First-principles data

compound	space group	measured	theory	result
CdSn₄Te₅	I4, No. 79	-	SevenNet-l3i5 (machine-learned potential)	single-crystal elastic constant C44 4.85 GPa; Poisson's ratio (Hill) 0.340; polycrystalline longitudinal sound velocity 2.872 km s⁻¹; speed of sound (shear waves, polycrystal) 1.416 km s⁻¹; ΘD (elastic) 148.7 K
RbY₂TlSe₄	P-6m2, No. 187	-	PET-OMat-S (machine-learned potential)	single-crystal elastic constant C44 19.54 GPa; Poisson's ratio (Hill) 0.258; polycrystalline longitudinal sound velocity 3.468 km s⁻¹; speed of sound (shear waves, polycrystal) 1.981 km s⁻¹; ΘD (elastic) 210.2 K
Ga₂AlP₂As	I-4m2, No. 119	-	PET-OMAD-S (machine-learned potential)	single-crystal elastic constant C44 55.61 GPa; Poisson's ratio (Hill) 0.263; empirical-model Hv 6.351 GPa; polycrystalline longitudinal sound velocity 5.728 km s⁻¹; speed of sound (shear waves, polycrystal) 3.248 km s⁻¹; ΘD (elastic) 389.4 K
Hf₄RhZn	P4/mmm, No. 123	-	PET-MAD-S 1.6 (machine-learned potential)	single-crystal elastic constant C44 77.88 GPa; Poisson's ratio (Hill) 0.323; polycrystalline longitudinal sound velocity 3.777 km s⁻¹; speed of sound (shear waves, polycrystal) 1.930 km s⁻¹; ΘD (elastic) 240.9 K
NbWMoO₉	P3m1, No. 156	-	PET-OMat-S (machine-learned potential)	single-crystal elastic constant C44 31.53 GPa; Poisson's ratio (Hill) 0.373; polycrystalline longitudinal sound velocity 6.391 km s⁻¹; speed of sound (shear waves, polycrystal) 2.880 km s⁻¹; ΘD (elastic) 393.3 K
Ti₃NbCu₂	P4/mmm, No. 123	-	PET-OMat-S (machine-learned potential)	single-crystal elastic constant C44 48.40 GPa; Poisson's ratio (Hill) 0.412
Ga2SbS4	I4/m	-	MACE-MPA-0 (machine-learned potential)	single-crystal elastic constant C44 9.14 GPa; Poisson's ratio (Hill) 0.127; polycrystalline longitudinal sound velocity 3.083 km s⁻¹; speed of sound (shear waves, polycrystal) 2.015 km s⁻¹; ΘD (elastic) 223.3 K
Cd4ZnS4Te	I-4m2	-	Stillinger-Weber (force field)	single-crystal elastic constant C44 30.80 GPa; Poisson's ratio (Hill) 0.292; polycrystalline longitudinal sound velocity 4.513 km s⁻¹; speed of sound (shear waves, polycrystal) 2.444 km s⁻¹; ΘD (elastic) 276.7 K
LaZnSi	P6₃/mmc, No. 194	-	PET-OMat-S (machine-learned potential)	single-crystal elastic constant C44 59.54 GPa; Poisson's ratio (Hill) 0.205; polycrystalline longitudinal sound velocity 5.071 km s⁻¹; speed of sound (shear waves, polycrystal) 3.090 km s⁻¹; ΘD (elastic) 359.4 K
rutile-type ZrO₂	P4₂/mnm, No. 136	ZrO2 (phase not stated): Poisson's ratio = 0.3 (ceramic)	DFT-r2SCAN	single-crystal elastic constant C44 99.76 GPa; highest zone-center phonon frequency of the computed cell 778.9 cm^-1; Poisson's ratio (Hill) 0.299
BSi2As	I-42d	-	MACE-MPA-0 (machine-learned potential)	single-crystal elastic constant C44 61.07 GPa; Poisson's ratio (Hill) 0.267; empirical-model Hv 6.560 GPa; polycrystalline longitudinal sound velocity 6.117 km s⁻¹; speed of sound (shear waves, polycrystal) 3.449 km s⁻¹; ΘD (elastic) 452.1 K
ZrNbSe4	I-4m2	-	PET-OMAD-S (machine-learned potential)	single-crystal elastic constant C44 22.59 GPa; Poisson's ratio (Hill) 0.209; polycrystalline longitudinal sound velocity 4.235 km s⁻¹; speed of sound (shear waves, polycrystal) 2.568 km s⁻¹; ΘD (elastic) 298.1 K
Hg₇Se₂Te₅	R3m, No. 160	-	Stillinger-Weber (force field)	single-crystal elastic constant C44 13.83 GPa; Poisson's ratio (Hill) 0.346; polycrystalline longitudinal sound velocity 2.828 km s⁻¹; speed of sound (shear waves, polycrystal) 1.373 km s⁻¹; ΘD (elastic) 144.6 K
Al₄NiZn₃	P4/mmm, No. 123	-	SevenNet-l3i5 (machine-learned potential)	single-crystal elastic constant C44 3.65 GPa; Poisson's ratio (Hill) 0.439
LiHg₂AlSe₄	I-4, No. 82	-	PET-MAD-S 1.6+D3(BJ) (machine-learned potential)	single-crystal elastic constant C44 21.13 GPa; Poisson's ratio (Hill) 0.339; polycrystalline longitudinal sound velocity 3.287 km s⁻¹; speed of sound (shear waves, polycrystal) 1.623 km s⁻¹; ΘD (elastic) 184.1 K
Mg2Hg3Zn3S8	P3m1	-	PET-OMAD-S+D3(BJ) (machine-learned potential)	single-crystal elastic constant C44 15.09 GPa; Poisson's ratio (Hill) 0.374; polycrystalline longitudinal sound velocity 4.167 km s⁻¹; speed of sound (shear waves, polycrystal) 1.866 km s⁻¹; ΘD (elastic) 225.2 K